First-principles data

Task: estimate the r²SCAN result for Fe2Ni5Pd5 [Pmmm] (superlattice with a 1 + 1 repeat).
Answer: average bond length from Pd to its 12 closest atoms 2.635 Å